First-principles data

We ran r²SCAN on CoPdZn2 (110) [P4/mmm] (8.2 Å film) and found that its avg. NN distance rNN is 2.487 Å, its slab thickness between the outermost nuclei is 7.008 Å and its min. internuclear distance is 2.457 Å.

We ran r²SCAN on the (100) surface of HfTaC2 [P4/nmm] (9.6 Å film) and found that its avg. NN distance rNN is 2.173 Å, its slab thickness between the outermost nuclei is 8.050 Å and its min. internuclear distance is 2.101 Å.

We ran r²SCAN on YbAl2Ge2 (0001) [P-3m1] (13.5 Å film) and found that its avg. NN distance rNN is 2.585 Å and its min. internuclear distance is 2.443 Å.

We ran r2SCAN+D3(BJ) on a sheet of HgVO3 [P-1] (2 layers) and found that its avg. NN distance rNN is 1.779 Å, its vertical distance between the top and bottom atoms is 8.595 Å and its mean layer spacing is 4.025 Å.

We ran HSE on Fr2Zn2Te3 (010) [C2/m] (4.5 Å film) and found that its avg. NN distance rNN is 2.933 Å, its slab thickness between the outermost nuclei is 3.482 Å and its min. internuclear distance is 2.581 Å.

When TiVO4 (100) [Pmma] (3.8 Å film) is calculated with r²SCAN, the avg. NN distance rNN is 1.805 Å, the slab thickness between the outermost nuclei is 2.226 Å and the min. internuclear distance is 1.740 Å.

We ran GGA-PBEsol on a (100) film of MgZrSb (about 11 Å thick (on the ordered crystal's own axes), with Zn for the outermost Mg) and found that its avg. NN distance rNN is 2.923 Å, its vertical distance between the top and bottom atoms is 8.825 Å and its shortest interatomic distance between a substituted site and the remainder of the film is 2.903 Å.

When PdNi3B2 (110) [Fmm2] (7.5 Å film) is calculated with r²SCAN, the avg. NN distance rNN is 2.010 Å, the slab thickness between the outermost nuclei is 6.311 Å and the min. internuclear distance is 1.860 Å.

When Ta2Pd3 (110) [I4/mmm] (7.9 Å film) is calculated with r²SCAN, the avg. NN distance rNN is 2.699 Å, the slab thickness between the outermost nuclei is 6.048 Å and the min. internuclear distance is 2.652 Å.

When the (110) surface of Ru2Co3Al5 [P4/mmm] (8.2 Å film) is calculated with r²SCAN, the avg. NN distance rNN is 2.452 Å, the slab thickness between the outermost nuclei is 6.297 Å and the min. internuclear distance is 2.377 Å.

When monoclinic lutetium oxide (100) (4.5 Å film) is calculated with HSE, the avg. NN distance rNN is 2.140 Å, the slab thickness between the outermost nuclei is 3.630 Å and the min. internuclear distance is 2.105 Å.

When HfCu2 (11-20) [P6/mmm] (10.6 Å film) is calculated with r²SCAN, the avg. NN distance rNN is 2.557 Å, the slab thickness between the outermost nuclei is 8.455 Å and the min. internuclear distance is 2.429 Å.

When SrCa5S6 (010) [C2/m] (12.1 Å film) is calculated with HSE, the avg. NN distance rNN is 2.776 Å, the slab thickness between the outermost nuclei is 10.24 Å and the min. internuclear distance is 2.733 Å.

When the (10-10) surface of Ca2Mg3Zn [P63/mmc] (5.3 Å film) is calculated with r²SCAN, the avg. NN distance rNN is 3.078 Å, the slab thickness between the outermost nuclei is 3.804 Å and the min. internuclear distance is 2.885 Å.

When TiNb2Ru3 (110) [P4/mmm] (8.6 Å film) is calculated with r²SCAN, the avg. NN distance rNN is 2.625 Å, the slab thickness between the outermost nuclei is 6.828 Å and the min. internuclear distance is 2.526 Å.

We ran r²SCAN on Ca7Pd2Au2 (010) [Imm2] (22.9 Å film) and found that its avg. NN distance rNN is 2.954 Å, its slab thickness between the outermost nuclei is 21.61 Å and its min. internuclear distance is 2.792 Å.

We ran r²SCAN on the (110) surface of La3Pt2Cu4 [C2/m] (7.9 Å film) and found that its avg. NN distance rNN is 2.599 Å, its slab thickness between the outermost nuclei is 6.262 Å and its min. internuclear distance is 2.412 Å.

When Rb2NiCl5 (100) [I4mm] (17.6 Å film) is calculated with HSE, the avg. NN distance rNN is 2.522 Å, the slab thickness between the outermost nuclei is 17.25 Å and the min. internuclear distance is 2.196 Å.

We ran HSE on MgCd2Te3 (010) [Cc] (20.6 Å film) and found that its avg. NN distance rNN is 2.790 Å, its slab thickness between the outermost nuclei is 18.90 Å and its min. internuclear distance is 2.737 Å.

We ran r²SCAN on YZr3C2S2 (11-20) [P3m1] (3.4 Å film) and found that its avg. NN distance rNN is 2.273 Å, its slab thickness between the outermost nuclei is 2.955 Å and its min. internuclear distance is 2.119 Å.

We ran r²SCAN on Ba3Ga2Ge2 (010) [Immm] (12.4 Å film) and found that its avg. NN distance rNN is 2.925 Å, its slab thickness between the outermost nuclei is 10.27 Å and its min. internuclear distance is 2.465 Å.

We ran r²SCAN on NbAu2 (001) [I4/mmm] (18.1 Å film) and found that its avg. NN distance rNN is 2.862 Å, its slab thickness between the outermost nuclei is 16.27 Å and its min. internuclear distance is 2.850 Å.

We ran r²SCAN on CoPdNi2 (110) [P4/mmm] (3.6 Å film) and found that its avg. NN distance rNN is 2.382 Å, its slab thickness between the outermost nuclei is 2.050 Å and its min. internuclear distance is 2.320 Å.

When CoPt4Ni (110) [P4/mmm] (3.8 Å film) is calculated with GGA-PBEsol, the avg. NN distance rNN is 2.491 Å, the slab thickness between the outermost nuclei is 1.869 Å and the min. internuclear distance is 2.462 Å.